Computed values

Formula; Space group; Method; Average distance from Cd to its 8 nearest neighbors [angstrom]
SrCdCu4O6; #25; PBEsol; 2.543
La3ZnCd; #63; r2SCAN; 3.316